Calculated properties

When polar orthorhombic (Pca21) ZrO2 with Sr on 3.12% of the cation sites and compensating vacancies on 1.56% of the O sites ((111) film, -1% biaxial strain, one Zr31SrO63 SQS) is calculated with r²SCAN+rVV10, the effective CN of Sr is 6.3, the average first-shell bond length of Sr is 2.437 Å, the effective CN of Zr is 6.7, the average first-shell bond length of Zr is 2.137 Å, the effective CN of O is 3.4 and the average first-shell bond length of O is 2.138 Å.
We ran PBE0-D3(BJ)/SMD//B3LYP-D4 with no outer waters on the reaction [TiF5(H2O)]²⁻ + F⁻ ⇌ [TiF6]³⁻ + H2O in aqueous solution (remark: the same calculation in ωB97M-V/SMD missed its lab check; the method's mean absolute error on like measurements is 8.8 log units) and found that its decadic logarithm of the complexation constant at 25 °C is 5.9.
We ran ωB97M-V/SMD//B3LYP-D4 on the aqueous cleavage of the Sn-O bond of Sn(OH)3-OIn(OH)2(H2O) (a cluster model of an oxide of In, Ga, Zn or Sn, such as IGZO or ITO) by HCl (3 further explicit waters, etchant at 1 mol/L, its parts already together, a path on which the metal first binds the new group) (remark: this method missed its lab check; the metal has fewer neighbors than in many solids, so may react far more easily than its film; the metal may hold too few waters; ωB97M-V's barriers on metals are below measured ones; forms with a further bridge, which can be much lower, were left out) and found that its gas-phase electronic contribution to the activation free energy at 25 °C is 79.1 kJ mol⁻¹, its continuum solvation component of the Gibbs free energy barrier at 25 °C is -20.5 kJ mol⁻¹, its ZPE part of the Gibbs barrier (25 °C) is 2.1 kJ mol⁻¹, its thermal enthalpy term ΔH‡_therm of the Gibbs energy of activation at 25 °C is -3.1 kJ mol⁻¹ and its entropy term (-TΔS) of the free energy barrier at 25 °C is 5.9 kJ mol⁻¹.
We ran r²SCAN-D4//ωB97X-D3(BJ) on the gas-phase ion-pair formation e⁻ + BH(OEt) → BH⁻ + OEt⁺ (rearranged) + e⁻ (remark: not checked against measurements) and found that its 0 K thermochemical threshold energy is 11.28 eV.
We ran DD-RSH-CAM on interstitial P (P_i) in wurtzite gallium nitride and found that its d_min(P–N), q = +3 is 1.71 Å, its d_min(P–N), q = +1 is 1.71 Å, its d_min(P–N), q = 0 is 1.61 Å and its d_min(P–N), q = -1 is 1.67 Å.
We ran r²SCAN+rVV10 on a rearranged form of bare monoclinic HfO2(001), after replacing 8.5 O per nm² by S (1.05 nm² cell) (remark: a rebuilt layer, which a real surface needn't reach) and found that its mean Bader charge before modification of surface Hf bonded to 2 S of the added atoms is 2.66 e, its mean net atomic charge (Bader) after modification, surface Hf with 2 added S neighbors is 2.50 e, its initial mean bond distance to back-bonded O neighbors, intact bonds, for surface Hf that takes up 2 added S is 2.145 Å and its average backbond length to O after the modification for surface Hf bound to 2 of the added S (intact backbonds only) is 2.201 Å.
When a vacancy of Bi in free-standing monolayer BiOCl is calculated with HSE06 (remark: the same atoms are lower as another defect; not checked against measurements), the energy of formation when neutral, from solid bismuth is 6.42 eV.
We ran r²SCAN on vacancy-mediated migration of Si in hexagonal ruthenium (P6_3/mmc) (occupying the Ru lattice site, associated with a missing Ru atom) and found that its net Bader charge of the Si atom in the transition state is 0.63 e, its m_Si at the TS is 0.0 μ_B, its relaxation volume ΔV_rel at the transition state is -3.2 Å3 and its minimum Si-Ru distance at the transition state is 2.32 Å.
When antipolar Pbca Hf0.5Zr0.5O2 with a cation-site Ge fraction of 6.25% and an uncompensated O-site vacancy fraction of 1.56% (stress-free, Hf15Zr15Ge2O63 SQS supercell, one configuration) is calculated with HSE06 on r²SCAN+rVV10 geometries (remark: not checked against measurements), the computed VBM–CBM gap (counting any defect levels) is 3.95 eV.
We ran optB86b-vdW on r²SCAN geometries on Ru migration by the vacancy mechanism in TaSi2 (P6222) (on Ta's site, paired with a vacancy of Ta) (remark: the same calculation in r2SCAN missed its lab check; an upper bound) and found that its diffusion activation energy at constant vacancy concentration is 5.35 eV.
When the decomposition of adsorbed CH2N to adsorbed CH2 and adsorbed N on silicon-terminated HfSi(210) (indexed with b < c < a) is calculated with harmonic transition-state theory on rev-vdW-DF2 (remark: this method missed its lab check on barriers), the log10(kf/s⁻¹) at 200 °C is -3.2, the log10(kf/s⁻¹) at 300 °C is -0.2, the log10(kf/s⁻¹) at 400 °C is 1.8 and the log₁₀(k_−1/s⁻¹), reverse step, per site with θ = 1 for each reacting adsorbate, T = 300 °C is -5.2.
We ran r²SCAN+rVV10 on HBr/Si(100) at a coverage of 5.1 HBr per nm², starting from the clean p(2×2) buckled-dimer surface (1.18 nm² supercell) (remark: a rebuilt layer, which a real surface needn't reach; from a provisional projection) and found that its H-Si ICOHP (avg.), added H attached to 1 Si is -6.03 eV and its average H–Si ICOBI of added H atoms coordinated to 1 Si is 0.92.
We ran LC-ωPBE-D3(BJ)/SMD//B3LYP-D4 on the aqueous cleavage of the Si-O bond of Si(OH)-O at a corner of the cage Si4O6, whose other corners bear H (a cluster model of SiO2) by HF with H3O⁺ (3 more waters included explicitly, 1 mol dm⁻³ etchant with its components already associated, proceeds associatively) (remark: this method missed its lab check) and found that its Gibbs free energy of association of the separated reactants into the reactant complex at 25 °C is 35.2 kJ mol⁻¹, its Gibbs free energy difference ΔG at 25 °C of transition state 1 (Si-F formation accompanied by H transfer) with respect to the sum of the isolated reactants is 50.4 kJ mol⁻¹, its ΔG of the adduct intermediate with respect to the separate reactants at 25 °C is 45.2 kJ mol⁻¹, its Gibbs free energy of TS2 (Si–O bond cleavage with H transfer) relative to the separated reactants at 25 °C is 44.4 kJ mol⁻¹ and its ΔG of the product complex vs. separated reactants (25 °C) is -52.2 kJ mol⁻¹.
We ran r²SCAN on a Si dangling bond (backed by three Si, a centre of the Pb family) near the interface of SiO2 on Si(001) (model 4) (1.3 Å into the Si from interface 1, total charge 0, reaction: Si• + H2 → Si-H + H) (remark: one path at one site in one model; the released atom ends up bonded, not free; only H's modes are counted; the same calculation in HSE06 missed its lab check) and found that its vibrational zero-point term in the forward activation barrier for ¹H is -0.123 eV, its zero-point energy correction to the forward activation energy, with deuterium is -0.087 eV, its ZPE(transition state) − ZPE(final state) for hydrogen is -0.112 eV, its zero-point energy correction to the reverse barrier for deuterium is -0.079 eV, its zero-point energy correction to the reaction energy, with hydrogen is -0.012 eV and its ZPE correction to the reaction energy (D) is -0.008 eV.
When the reaction Si2H6(g) → SiH3* + SiH3* (dissociative adsorption; the two halves go to neighbouring atoms of two dimers in one row) at whichever two nearby dimer atoms give the lowest path (bare Ge and bare Ge) on clean 2×1-reconstructed Si(001) with two top layers of Ge (2.36 nm² supercell) is calculated with rev-vdW-DF2//r²SCAN+rVV10 (remark: not checked against measurements), the adsorption energy before reaction (negative if bound) is -0.48 eV, the reaction energy relative to the separated reactants is -1.37 eV and the energy of the product at the best site found, relative to the separated reactants is -1.60 eV.
When the reaction MoF5* + H2 → MoHF4* + HF on amorphous Ta2O5 with 4.7 OH per nm², carrying the product of O-H* + MoF6 → O-MoF5* + HF (surface cell area 1.27 nm²) is calculated with r²SCAN+rVV10 (remark: one patch of a glass that a learned potential made; the precursor's own reaction is doubtful; the slab has a lower form), the final-state (FS) bond length of the new Mo–H bond is 1.66 Å.